In$_2$PBi in I$\bar{4}$2d, neutral V$_{\mathrm{P}}$, 32-atom cell, from the pure elements by HSE06 (remark: doubtful: it includes the strain energy of another functional's geometry) => E$_f$ 2.54 eV
WNbS$_4$ in P$\bar{6}$m2, neutral V$_{\mathrm{Nb}}$, 24-atom cell, from the pure elements by rev-vdW-DF2 => E$_f$ 5.55 eV
AgZn$_7$Ga$_4$ in P$\bar{3}$m1, neutral V$_{\mathrm{Ag}}$, 48-atom cell, from the pure elements by HSE06 (remark: doubtful: it includes the strain energy of another functional's geometry) => E$_f$ 0.51 eV
Sc$_2$HfGa$_5$ in I4mm, neutral Ga$_{\mathrm{Hf}}$, 64-atom cell, from the pure elements by PET-OMAD-S (machine-learned potential) => E$_f$ 0.88 eV